{"formula": "Mg2Pd5P2", "sg": "P4/mmm", "xc": "r2SCAN-L", "D(E) averaged from about 0.4 eV below to about 0.4 eV above EF [states/eV per atom]": 0.245}
{"formula": "(11-20)-oriented SrIrCuZn surface", "sg": "R3m", "case": "10.7-Å-thick slab", "xc": "optB88-vdW", "remark": "doubtful: it includes the strain energy of another functional's geometry", "specific surface energy [J/m²]": 1.13}
{"formula": "(010)-oriented BaAgSbSe3 surface", "sg": "P21/m", "case": "10.6-Å-thick slab", "xc": "DFT-PBEsol", "specific surface energy [J/m²]": 0.54}
{"formula": "(110)-oriented MgRh2Al surface", "sg": "P4/mmm", "case": "6.4-Å-thick slab", "xc": "SCAN+rVV10", "remark": "doubtful: it includes the strain energy of another functional's geometry", "specific surface energy [J/m²]": 2.35}
{"formula": "Y3O4Cl", "sg": "Cmcm", "case": "sulfur substitutional on oxygen (site 1 of 3), on 1 of 16 sublattice sites", "xc": "DFT (LDA)", "remark": "doubtful: it includes the strain energy of another functional's geometry", "ΔE_sub [eV]": 3.21}
{"formula": "Nb3S4", "sg": "P-3m1", "case": "Sb substituting for Nb (site 1 of 2), 1 in 12", "xc": "DFT (r2SCAN)", "D(E) averaged from about 0.4 eV below to about 0.4 eV above EF [states/eV per atom]": 0.343}
{"formula": "ScZrCu4Ga2", "sg": "P-6m2", "case": "(11-20) surface, 6.2 Å film", "xc": "DFT (r2SCAN)", "specific surface energy [J/m²]": 1.75}
{"formula": "NiCu7", "sg": "P2/m", "case": "neutral copper vacancy (site 3 of 5), simulation box of 32 atoms", "xc": "DFT (r2SCAN)", "average outward relaxation of the first-neighbor shell around the defect [Å]": -0.025, "largest atomic shift in the host crystal [Å]": 0.050}
{"formula": "(100)-oriented CuTa2O6 surface", "sg": "Imm2", "case": "8.5-Å-thick slab", "xc": "DFT (r2SCAN)", "specific surface energy [J/m²]": 1.13}
{"formula": "(010)-oriented NaLiZnSe2 surface", "sg": "C2/m", "case": "4.0-Å-thick slab", "xc": "AM05", "calculated lowest direct bandgap [eV]": 2.874}
{"formula": "HfZrCoSi2", "sg": "I-4m2", "xc": "PET-OMat-S (machine-learned potential)", "arithmetic mean of the Voigt and Reuss shear moduli [GPa]": 49.91, "E_Hill [GPa]": 134.5, "elastic modulus C11 [GPa]": 195.7, "elastic modulus C12 [GPa]": 130.1, "elastic modulus C13 [GPa]": 102.6, "elastic modulus C33 [GPa]": 261.9}
{"formula": "Ca3Zn2Ga", "sg": "P-3m1", "xc": "TM", "D(E) averaged from about 0.4 eV below to about 0.4 eV above EF [states/eV per atom]": 0.572}
{"formula": "(010)-oriented Na2CN2 surface", "sg": "C2/m", "case": "19.8-Å-thick slab", "xc": "r2SCAN+rVV10", "E_vac − E_VBM [eV]": 4.53}
{"formula": "Sn5GeSe6", "sg": "C2/m", "case": "(010) surface, 18.7 Å film", "xc": "hybrid DFT (HSE06)", "calculated lowest direct bandgap [eV]": 0.157}
{"formula": "ordered Cd0.6Hg0.4S0.6Se0.4", "sg": "C2", "case": "thallium substitutional on mercury, on 1 of 6 sublattice sites", "xc": "hybrid DFT (HSE06)", "remark": "doubtful", "calculated largest eigenvalue gap in the neighborhood of the Fermi level [eV]": 0.763}
{"formula": "(110)-oriented NiCu3 surface", "sg": "P4/mmm", "case": "8.8-Å-thick slab", "xc": "mBEEF", "D(E) averaged from about 0.2 eV below to about 0.2 eV above EF [states/eV per atom]": 0.586}